| crystal | symmetry | case | theory | shortest Pd–O bond length, q = +3 [Å] | shortest Pd–O bond length, q = +1 [Å] | shortest Pd–O bond length, q = 0 [Å] |
|---|---|---|---|---|---|---|
| MgZnO₂ | Pmc2₁, orthorhombic | interstitial Pd atom, atomically ordered alloy | r²SCAN | 2.04 | 2.03 | 2.03 |